DFT results

At the r2SCAN's bands fitted to HSE06's (with spin-orbit coupling) level, ClISn (Pnma, no. 62) (temperature: 300, bands: hse06, carriers: holes, doping: 19) shows a band gap used in the calculation (HSE06 with spin-orbit coupling) of 2.96 eV.